{"compound": "CsRbAu2SSe", "space_group": "Amm2, orthorhombic", "method": "HSEsol", "calculated smallest valence-to-conduction band gap at the same k-point [eV]": 2.238}
{"compound": "BaSrAg2O8", "space_group": "P1, triclinic", "system": "in the BaSrCu2O8 lattice", "method": "evGW0@PBEsol", "calculated smallest valence-to-conduction band gap at the same k-point [eV]": 2.147}